Computed values

Calculations on the (010) facet of M'-type yttrium tantalate (16.6-Å-thick slab) with PBE yield a valence band maximum below the vacuum level of 7.54 eV. Calculations on the (010) facet of InGa2As3 (Imm2) (18.7-Å-thick slab) with HSE03 yield a valence band maximum below the vacuum level of 5.16 eV.